compound & symmetry & case & theory & remark & result \\
\hline
magnesium cadmium telluride MgCd$_2$Te$_3$ & P3m1 & (11$\bar{2}$0) surface, 4.7 Å slab & PBE & - & mean distance to the closest neighbouring atom 2.769 Å; height difference between the highest and lowest nuclei in the film 2.870 Å; min. internuclear distance 2.739 Å \\
lead tin selenide Pb$_2$SnSe$_3$ & P$\bar{3}$m1 & (11$\bar{2}$0) surface, 8.5 Å slab & HSE06 & - & E$_{vac}$ − E$_{CBM}$ 3.5 eV \\
ordered PtGe$_{0.5}$Si$_{0.5}$ & - & thin film exposing the (100) face, thickness ≈ 7 Å, indices referred to the ordered cell, Pb substituted for the outermost Ge & LDA & - & mean distance to the closest neighbouring atom 2.424 Å; thickness d from the bottommost to the topmost atom 6.657 Å; nearest-neighbour separation between a substitutional atom and the host film 2.796 Å \\
ordered In$_{0.8}$Al$_{0.2}$P$_{0.4}$As$_{0.6}$ & C2 & (100) surface, 18.7 Å slab & SCAN & - & E$_{vac}$ − E$_{CBM}$ 3.5 eV \\
platinum (Pt) & - & (110) surface, 4.2 Å slab & r2SCAN+rVV10 & - & electronic density of states near the Fermi level (within about 0.2 eV) 2.305 states/eV per atom \\
CrTaO4 & Cmmm & - & PET-OMat-S (machine-learned potential) & - & mean atomic volume 11 Å³/atom \\
ordered ZnS$_{0.5}$Se$_{0.5}$ & Pmc2$_1$ & - & LDA & - & theoretical band gap E$_g$ 1.8 eV \\
NaAg2 & P6/mmm & Cd substituting for Ag, 1 in 18 & PBEsol & - & a-axis lattice constant 4.863 Å; c-axis length 2.813 Å; mean distance between the dopant and its 11 nearest neighbours 3.018 Å; volumetric strain based on volume per atom 0.754 % \\
C49 zirconium disilicide & - & neutral point defect V$_{\mathrm{Zr}}$, 30-atom supercell & PBE & - & electronic density of states near the Fermi level (within about 0.4 eV) 0.247 states/eV per atom \\
Mg$_2$SO & P4/mmm & - & SevenNet-l3i5 (machine-learned potential) & - & ΔH$_{mix}$ relative to MgO (Fm$\bar{3}$m) and MgS (Fm$\bar{3}$m) 337.8 meV per atom \\
TaWMoAs$_2$P & Cm & - & LDA & - & average distance between P and its 6 nearest neighbours 2.497 Å; average distance between As and its 6 nearest neighbours 2.533 Å \\
Hf$_3$CN$_2$ & C2/m & (100) surface, 4.9 Å slab & PBE & - & vacuum work function 3.8 eV \\
titanium tin sulfide TiSnS$_4$ & P2/m & 2D sheet, 2-layer stack & PBE+D3(BJ) & doubtful & vacuum work function 6.4 eV \\
cobalt nickel silicide CoNiSi$_4$ & R$\bar{3}$m & neutral point defect Si$_{\mathrm{Co}}$, 24-atom supercell & LAK & - & electronic density of states near the Fermi level (within about 0.4 eV) 0.230 states/eV per atom \\
alpha-quartz beryllium fluoride & P3$_1$21 & neutral point defect V$_{\mathrm{F}}$, beryllium-rich, 27 atoms/cell & r2SCAN+rVV10 & - & defect formation energy 2.2 eV \\
ordered Si$_{0.5}$Ge$_{0.25}$Sn$_{0.25}$ & R3m & point defect P$_{\mathrm{Si}}$ (next to 1 Ge and 3 Sn), 1 out of 14 & r2SCAN+SOC & doubtful: it includes the strain energy of another functional's geometry & ΔE$_{sub}$ 0.1 eV \\
titanium aluminum carbide TiAlC$_2$ & R$\bar{3}$m & neutral point defect V$_{\mathrm{Ti}}$, 28-atom cell, μ$_i$ = μ$_i$(pure element) & PBE & - & defect formation energy 8.0 eV \\
GeSnO4 & Cmmm & V substituting for Ge, 1 in 4 & HSE03 & - & theoretical maximum bandgap in the neighbourhood of the Fermi energy 2.965 eV; theoretical ε(lowest unoccupied) − ε(highest occupied) 2.965 eV; total magnetization of the cell 1 Bohr magnetons; highest spin magnetic moment among all atomic sites 0.807 Bohr magnetons \\
ilmenite-type nickel titanate & - & (0001) surface, 4.6 Å slab & PBEsol+U & - & highest spin magnetic moment among all atomic sites 1.706 Bohr magnetons \\
MnZnPd$_2$ intermetallic & Pmmm & - & RPBE & - & net spin moment 1.1 μB per atom \\
Li3Ga2 & R-3m & (0001) surface, 4.6 Å film & LDA & - & electronic density of states near the Fermi level (within about 0.2 eV) 0.531 states/eV per atom \\
ordered NiGe$_{0.5}$Si$_{0.5}$ & Pmc2$_1$ & - & SevenNet-l3i5 (machine-learned potential) & - & polycrystalline shear modulus in the Voigt-Reuss-Hill approximation 49.46 GPa; aggregate Young's modulus Y (VRH) 134.8 GPa; isotropic Poisson ratio (VRH) 0.363; longitudinal acoustic velocity (polycrystalline average) 5.700 km s⁻¹; v$_t$ (polycrystal) 2.645 km s⁻¹; Debye temperature Θ$_D$ from the average sound velocity 379.1 K \\
chalcopyrite BeSnAs2 & I-42d & (110) surface, 4.0 Å film & PBEsol & - & theoretical band gap E$_g$ 0.7 eV \\
β-gallium(III) selenide & Cc & (010) surface, 11.7 Å slab & HSE06@PBE & - & E$_{vac}$ − E$_{CBM}$ 3.8 eV \\